Computed values

gaseous GeHBr3⁺, doublet, cation of: tribromogermane by ωB97X-D3(BJ) => charge on the Ge atom from Hirshfeld population analysis (HPA) 0.45 e, charge on the H atom from Hirshfeld population analysis (HPA) 0.04 e, minimum Hirshfeld charge on a single Br atom 0.08 e, maximum Hirshfeld partial charge among the Br atoms 0.22 e, Hirshfeld ρs(Ge) 0.01, Hirshfeld ρs(H) 0.00
gaseous Ge(NH2)3, name: triamidogermanium by ωB97X-D3(BJ) => charge on the Ge atom from Hirshfeld population analysis (HPA) 0.35 e, net Hirshfeld charge per NH₂ group -0.12 e, Hirshfeld ρs(Ge) 0.59, Hirshfeld spin population on each NH2 ligand 0.14
gaseous GeCl(OH)3, name: chlorotrihydroxygermane by ωB97X-D3(BJ) => charge on the Ge atom from Hirshfeld population analysis (HPA) 0.59 e, charge on the Cl atom from Hirshfeld population analysis (HPA) -0.17 e, Hirshfeld partial charge of each hydroxide ligand -0.14 e
gaseous GeH3(vinyl)⁺, doublet, cation of: vinylgermane by ωB97X-D3(BJ) => charge on the Ge atom from Hirshfeld population analysis (HPA) 0.45 e, lowest partial atomic charge (Hirshfeld) on a lone hydrogen attached to the central germanium -0.01 e, highest Hirshfeld charge on a terminal H atom bonded to the central Ge 0.01 e, net charge on the vinyl ligand from Hirshfeld population analysis 0.55 e, Hirshfeld ρs(Ge) 0.07, minimum Hirshfeld spin population ρs among H atoms bonded only to the central Ge 0.00
gaseous GeCl2(PMe3)⁺, doublet, cation of: dichloro(trimethylphosphine)germanium by ωB97X-D3(BJ) => charge on the Ge atom from Hirshfeld population analysis (HPA) 0.37 e, Hirshfeld net atomic charge on each chlorine -0.06 e, Hirshfeld charge on the trimethylphosphine ligand 0.76 e, Hirshfeld ρs(Ge) 0.60, Hirshfeld ρs per Cl atom 0.12, spin population on PMe₃ (Hirshfeld) 0.16
gaseous GeMe3(CH2tBu), name: trimethyl(neopentyl)germane by ωB97X-D3(BJ) => charge on the Ge atom from Hirshfeld population analysis (HPA) 0.39 e, Hirshfeld group charge of each methyl ligand -0.11 e, Hirshfeld charge on the neopentyl ligand -0.08 e
gaseous GeO, name: germanium monoxide by ωB97X-D3(BJ) => charge on the Ge atom from Hirshfeld population analysis (HPA) 0.43 e, charge on the O atom from Hirshfeld population analysis (HPA) -0.43 e
gaseous GeF4(PMe3), name: tetrafluoro(trimethylphosphine)germanium by ωB97X-D3(BJ) => charge on the Ge atom from Hirshfeld population analysis (HPA) 0.55 e, minimum Hirshfeld charge on a single F atom -0.26 e, maximum Hirshfeld partial charge among the F atoms -0.25 e, Hirshfeld charge on the trimethylphosphine ligand 0.46 e
gaseous GeMe3(OPh)⁻, doublet, anion of: trimethyl(phenoxy)germane by ωB97X-D3(BJ) (remark: the ion is at best metastable) => charge on the Ge atom from Hirshfeld population analysis (HPA) 0.26 e, least positive methyl ligand charge (Hirshfeld) -0.23 e, most positive Hirshfeld partial charge among the CH3 ligands -0.17 e, Hirshfeld charge on the phenoxo ligand -0.68 e, Hirshfeld ρs(Ge) 0.58, lowest Hirshfeld spin population among the CH3 ligands 0.04
gaseous Ge(OH)4⁺, doublet, cation of: tetrahydroxygermane by ωB97X-D3(BJ) => charge on the Ge atom from Hirshfeld population analysis (HPA) 0.79 e, Hirshfeld charge of the least positive hydroxo (OH) ligand -0.04 e, highest Hirshfeld charge on an OH ligand 0.15 e, Hirshfeld ρs(Ge) 0.00, minimum Hirshfeld spin population ρs of an individual OH ligand -0.01, highest Hirshfeld fragment spin population among the hydroxido ligands 0.53
gaseous GeMe2(NH2)⁻, singlet, anion of: amidodimethylgermanium by ωB97X-D3(BJ) => charge on the Ge atom from Hirshfeld population analysis (HPA) -0.11 e, least positive methyl ligand charge (Hirshfeld) -0.30 e, most positive Hirshfeld partial charge among the CH3 ligands -0.28 e, sum of Hirshfeld atomic charges in the amido ligand -0.30 e
gaseous GeCl4(PMe3)⁺, doublet, in loosely held pieces, cation of: tetrachloro(trimethylphosphine)germanium by ωB97X-D3(BJ) => charge on the Ge atom from Hirshfeld population analysis (HPA) 0.41 e, minimum Hirshfeld charge on a single Cl atom -0.12 e, maximum Hirshfeld partial charge among the Cl atoms 0.06 e, Hirshfeld ρs(Ge) 0.59, minimum Cl atomic spin population (Hirshfeld) 0.00, highest Hirshfeld spin population among the chlorine atoms 0.14